optB88-vdW gives hexagonal nickel selenide a formation energy from the elements of -0.3 eV/atom. Experimentally, NiSe (phase not stated) has a formation enthalpy of -14.1 kcal/mol, or -0.306 eV/atom (298 K).
DFT-PBE predicts that Pt2W in Immm, No. 71 has a formation energy from the elements of -0.3 eV/atom.